formula	space group	functional	width of the transparency window above the lowest plasmon [eV]	width of the hyperbolic energy window [eV]	chroma	CIELAB lightness	CIELAB a*	b* (yellowness/blueness)
Sc₄SbSeBr₄	P3m1	r²SCAN	0.00	0.27	1	45	-1	0.0
MgSc₆S₈	Fm3̄m	r²SCAN	1.20	0.00	49	35	47	-10
CaLuHf₂N₄	R3̄m	r²SCAN	1.00	0.02	30	34	11	-28
Zn₄AlO₅	I4̄	r²SCAN	3.31	0.00	65	30	58	29
BaC3F	P-3m1	r²SCAN	1.21	0.50	24	77	-8	22
NaMgPdAgSb₂	R3m	r2SCAN+rVV10	0.31	0.00	55	58	53	14
Sr3Bi2Br2	P4/nmm	r2SCAN+rVV10	0.00	1.24	3	56	3	-2
CaTi₃N₄	R3̄m	r²SCAN	0.00	0.14	13	47	6	-12